LAK on r2SCAN geometries gives a Zn atom (bonded to 4 O; 3.67 Å from the defect) at an O vacancy holding one H (charge -1; as H on metal; the missing O was bonded to 3 In and 1 Zn; nearest metals In at 2.0 Å, In at 2.1 Å, Zn at 2.4 Å, Zn at 3.2 Å and Zn at 3.2 Å) in amorphous indium gallium zinc oxide with an atomic ratio of In:Ga:Zn = 2:1:3 (remark: such values missed their lab check; a learned potential made the glass; it may ionize in a larger cell; metals trap two of the electrons, and in HSE06 such forms are almost never as stable as charge +1; includes a lasting rearrangement of the glass) a ⁶⁷Zn quadrupole coupling C_Q (eQV_zz/h) of -22.2 MHz.
r²SCAN predicts that a Zn atom (bonded to 4 O; 2.62 Å from the defect) at interstitial H (charge +1; as a hydroxyl; nearest metals Zn at 2.4 Å, Zn at 2.5 Å, Zn at 2.5 Å, Zn at 2.6 Å and Zn at 2.6 Å) in amorphous gallium zinc oxide with an atomic Ga:Zn ratio of 1:5 (remark: such values missed their lab check; a learned potential made the glass) has a ⁶⁷Zn quadrupole coupling C_Q (eQV_zz/h) of -19.0 MHz and a quadrupole asymmetry parameter η of 0.29.
LAK on r2SCAN geometries gives a Zn atom (bonded to 4 O; 3.70 Å from the defect) at an O vacancy (charge 0; the missing O was bonded to 2 In and 2 Zn; nearest metals Zn at 1.7 Å, In at 1.8 Å, In at 2.1 Å, Zn at 2.3 Å and Zn at 3.0 Å) in amorphous In-Zn oxide (In:Zn = 1:1) (remark: such values missed their lab check; a learned potential made the glass) a ⁶⁷Zn quadrupole coupling C_Q (eQV_zz/h) of 23.8 MHz.
HSE06 on r2SCAN geometries gives a Zn atom (bonded to 4 O; 2.43 Å from the defect) at interstitial H (charge -1; as a hydroxyl; nearest metals Zn at 2.3 Å, Zn at 2.4 Å, In at 3.0 Å, Ga at 3.0 Å and In at 3.0 Å) in amorphous InGaZnO4 (cooled at 270 K/ps) (remark: such values missed their lab check; a learned potential made the glass; metals trap two of the electrons, and in HSE06 such forms are almost never as stable as charge +1) a ⁶⁷Zn quadrupole coupling C_Q (eQV_zz/h) of -31.7 MHz.
r²SCAN gives a Zn atom (bonded to 4 O at 1.93 to 2.03 Å) in amorphous indium zinc oxide with an atomic In:Zn ratio of 1:5 (no defects, quench #3) (remark: such values missed their lab check; a learned potential made the glass) a ⁶⁷Zn quadrupole coupling C_Q (eQV_zz/h) of 14.7 MHz and a quadrupole asymmetry parameter η of 0.51.
LAK on r2SCAN geometries predicts that a Zn atom (bonded to 4 O; 3.37 Å from the defect) at an O vacancy holding one H (charge -1; as H on metal; the missing O was bonded to 2 In and 2 Zn; nearest metals Zn at 1.9 Å, In at 2.1 Å, In at 2.3 Å, Zn at 2.7 Å and Zn at 3.2 Å) in amorphous indium zinc oxide with an atomic In:Zn ratio of 1:2 (remark: such values missed their lab check; a learned potential made the glass; it may ionize in a larger cell; metals trap two of the electrons, and in HSE06 such forms are almost never as stable as charge +1) has a ⁶⁷Zn quadrupole coupling C_Q (eQV_zz/h) of 19.0 MHz.
HSE06 on r2SCAN geometries gives a Zn atom (bonded to 3 O; to 4 O without the defect; 1.79 Å from the defect) at an O vacancy (charge 0; the missing O was bonded to 1 Ga and 2 Zn; nearest metals Ga at 1.5 Å, Zn at 1.6 Å, Zn at 1.8 Å, Zn at 2.9 Å and Zn at 3.8 Å) in amorphous gallium zinc oxide with an atomic Ga:Zn ratio of 1:1 (remark: such values missed their lab check; a learned potential made the glass) a ⁶⁷Zn quadrupole coupling C_Q (eQV_zz/h) of -25.1 MHz.
r²SCAN predicts that a Zn atom (bonded to 4 O at 1.92 to 2.06 Å) in amorphous indium gallium zinc oxide with an atomic ratio of In:Ga:Zn = 1:3:6 (no defects, quench #5) (remark: such values missed their lab check; a learned potential made the glass; the sign means little, as η is near 1) has a ⁶⁷Zn quadrupole coupling C_Q (eQV_zz/h) of 14.4 MHz and a quadrupole asymmetry parameter η of 0.91.